Computed values

isolated Cl$_{2}$ molecule on unsupported graphene with a V$_{10}$ pore (two fused hexagons removed) terminated by 8 H atoms, one per edge atom; r2SCAN+rVV10 (remark: r2SCAN+rVV10 missed its lab check on the few such cases measured; Cl comes free of the sheet; one such state, which may not be the lowest); energy relative to the free gas (dissociated) -1.12 eV
one H2 molecule on free-standing monolayer h-BN with a single B vacancy; r2SCAN+rVV10 (remark: r2SCAN+rVV10 missed its lab check on the few such cases measured; one such state, which may not be the lowest); energy relative to the free gas (dissociated and chemisorbed) -5.29 eV